Relaxed structures from a DFT study of cleavage through a sheet of Si on Al sites in the (10-10) plane of AlN (P63mc); wurtzite structure, 1.62 Si per nm² or 1 per 4 primitive cells of the plane, neutral cell, cut between atomic planes 1.79 Å apart, with Al and N outermost on both sides

They can include metastable forms, forms that only their symmetry keeps from distorting, and reference structures, such as a clean host or a free molecule. Many lattices were held, and may come from another functional. Learned potentials proposed many of the starting structures, and made any amorphous part.

A slab (31 Al, 32 N and 1 Si atoms), relaxed in r2SCAN with the first 16 atoms held:
64
Lattice="6.2097 -4.9754 0 6.2097 4.9754 0 0 0 21.5" pbc="T T F"
N 6.209 -4.375 9.835
Al 3.104 -2.476 9.835
Al 6.209 -2.476 9.835
Al 9.314 -2.476 9.835
N 3.104 0.6 9.835
N 6.209 0.6 9.835
N 9.314 0.6 9.835
Al 6.209 2.499 9.835
Al 6.209 -4.964 11.628
N 3.104 -1.887 11.628
N 6.209 -1.887 11.628
N 9.314 -1.887 11.628
Al 3.104 0.011 11.628
Al 6.209 0.011 11.628
Al 9.314 0.011 11.628
N 6.209 3.088 11.628
N 3.104 -2.385 6.317
N 6.21 -2.385 6.317
N 9.314 -2.384 6.318
N 6.209 2.592 6.318
Al 6.209 -4.114 6.57
Al 3.104 0.863 6.566
Al 6.209 0.863 6.566
Al 9.314 0.862 6.57
Al 4.657 -1.794 7.03
Al 7.761 -1.793 7.032
Al 4.657 3.183 7.032
Al 7.762 3.183 7.032
N 1.553 0.099 7.106
N 4.657 0.099 7.101
N 7.76 0.099 7.106
N 10.866 0.098 7.106
N 4.657 -1.896 8.989
N 7.763 -1.897 8.992
Al 1.549 -0.027 9.02
Al 4.657 -0.027 9.013
Al 7.764 -0.027 9.02
Al 10.866 -0.024 9.021
N 4.657 3.079 8.994
N 7.76 3.079 8.992
Al 4.657 2.504 12.437
Al 4.657 -2.523 12.457
Al 7.745 -2.496 12.469
N 1.554 0.601 12.455
N 4.657 0.611 12.508
N 7.759 0.601 12.455
N 10.866 0.569 12.467
Al 7.778 2.479 12.469
N 4.657 -2.428 14.331
Si 4.657 0.664 14.327
N 7.721 -2.416 14.393
Al 1.55 0.661 14.389
Al 7.763 0.661 14.389
Al 10.866 0.673 14.435
N 4.657 2.462 14.392
N 7.802 2.559 14.393
Al 9.291 -1.706 14.931
Al 6.232 3.269 14.931
N 3.199 0.092 14.964
N 6.114 0.092 14.964
N 6.219 -4.948 15.106
Al 3.164 -1.71 15.104
Al 6.149 -1.71 15.104
N 9.304 0.028 15.106

A slab (31 Al, 32 N and 1 Si atoms, net moment 1 μB), relaxed in r2SCAN with the first 16 atoms held:
64
Lattice="6.2097 -4.9754 0 6.2097 4.9754 0 0 0 21.5" pbc="T T F"
N 6.209 -4.375 9.835
Al 3.104 -2.476 9.835
Al 6.209 -2.476 9.835
Al 9.314 -2.476 9.835
N 3.104 0.6 9.835
N 6.209 0.6 9.835
N 9.314 0.6 9.835
Al 6.209 2.499 9.835
Al 6.209 -4.964 11.628
N 3.104 -1.887 11.628
N 6.209 -1.887 11.628
N 9.314 -1.887 11.628
Al 3.104 0.011 11.628
Al 6.209 0.011 11.628
Al 9.314 0.011 11.628
N 6.209 3.088 11.628
N 3.103 -2.385 6.318
N 6.209 -2.386 6.317
N 9.314 -2.384 6.318
N 6.209 2.592 6.319
Al 6.209 -4.114 6.57
Al 3.104 0.862 6.566
Al 6.209 0.863 6.566
Al 9.313 0.862 6.57
Al 4.657 -1.794 7.03
Al 7.761 -1.793 7.032
Al 4.657 3.183 7.033
Al 7.762 3.183 7.033
N 1.553 0.099 7.107
N 4.657 0.099 7.101
N 7.76 0.099 7.107
N 10.866 0.098 7.106
N 4.656 -1.897 8.989
N 7.762 -1.898 8.99
Al 1.55 -0.026 9.021
Al 4.656 -0.027 9.013
Al 7.764 -0.028 9.021
Al 10.866 -0.025 9.021
N 4.657 3.078 8.994
N 7.761 3.079 8.994
N 7.76 0.596 12.447
Al 4.65 2.502 12.435
Al 7.77 2.464 12.446
Al 4.674 -2.522 12.47
Al 7.744 -2.489 12.474
N 1.554 0.6 12.455
N 4.655 0.61 12.506
N 10.867 0.573 12.471
Si 4.67 0.668 14.329
N 4.686 -2.419 14.358
N 7.724 -2.394 14.37
Al 7.753 0.638 14.381
Al 1.542 0.697 14.394
Al 10.872 0.681 14.445
N 4.645 2.467 14.387
N 7.788 2.547 14.373
Al 3.151 -1.674 14.885
Al 9.28 -1.693 14.934
Al 6.22 3.269 14.904
N 3.196 0.098 14.967
N 6.113 0.1 14.964
N 6.225 -4.955 15.101
N 9.306 0.043 15.11
Al 6.184 -1.718 15.289

A periodic cell of the crystal with a sheet of the guest (31 Al, 32 N and 1 Si atoms), relaxed in r2SCAN with its height free:
64
Lattice="6.2097 -4.9754 0 6.2097 4.9754 0 0 0 10.7445" pbc="T T T"
N 6.211 -1.914 0.786
Al 6.211 -4.959 0.902
N 3.107 -1.891 0.889
N 9.316 -1.891 0.889
Al 3.106 0.005 0.892
Al 6.211 0.027 0.878
Al 9.316 0.005 0.892
N 6.211 3.103 0.883
Al 4.648 -2.487 1.779
Al 7.774 -2.487 1.779
N 1.554 0.6 1.781
N 4.663 0.594 1.778
N 7.759 0.594 1.778
N 10.869 0.6 1.781
Al 4.662 2.498 1.788
Al 7.76 2.498 1.788
N 4.666 -1.887 3.561
N 7.756 -1.887 3.561
Al 1.555 0.008 3.579
Al 4.661 0.012 3.575
Al 7.761 0.012 3.575
Al 10.867 0.008 3.579
N 4.656 3.088 3.578
N 7.766 3.088 3.578
N 6.211 -4.378 4.47
Al 3.111 -2.475 4.47
Al 6.211 -2.482 4.464
Al 9.311 -2.475 4.47
N 3.107 0.602 4.47
N 6.211 0.599 4.471
N 9.315 0.602 4.47
Al 6.211 2.496 4.471
N 3.116 -1.886 6.274
N 6.211 -1.889 6.26
N 9.306 -1.886 6.274
Al 0.001 0.002 6.259
Al 3.108 0.011 6.261
Al 6.211 0.01 6.259
Al 9.314 0.011 6.261
N 6.211 3.081 6.267
Al 4.67 -2.486 7.15
Al 7.753 -2.486 7.15
N 1.551 0.602 7.157
N 4.66 0.592 7.164
N 7.763 0.592 7.164
N 10.871 0.602 7.157
Al 4.654 2.495 7.159
Al 7.768 2.495 7.159
Al 1.566 0.019 8.939
Al 10.857 0.019 8.939
N 4.751 -1.914 9.003
N 7.671 -1.914 9.003
Al 4.672 0.027 8.952
Al 7.75 0.027 8.952
N 4.65 3.104 8.954
N 7.772 3.104 8.954
N 6.211 -4.264 9.842
Si 6.211 -2.481 9.846
N 3.111 0.595 9.84
N 6.211 0.622 9.843
N 9.311 0.595 9.84
Al 6.211 2.512 9.843
Al 3.106 -2.485 9.853
Al 9.316 -2.485 9.853
